Calculated properties

| Crystal | System | Theory | Surface energy [J/m²] | observed |
|---|---|---|---|---|
| fcc silver(111) | d_slab = 12.0 Å | SCC-DFTB (tight binding) | 1.1 | Ag (Fm-3m): mean surface energy 1.12 J/m² (at the melting point) |